Computed values

r²SCAN run on AgLuAu₂Cl₆ in P1̄, #2 finished: density = 5.69 g/cm³, E_hull (compound itself excluded from the hull) = 37 meV atom⁻¹, atomisation energy per atom = 3.43 eV atom⁻¹
r²SCAN run on Mg₂InSbTe₂ in P3m1, #156 finished: density = 4.34 g/cm³, E_hull (compound itself excluded from the hull) = 38 meV atom⁻¹, atomisation energy per atom = 2.90 eV atom⁻¹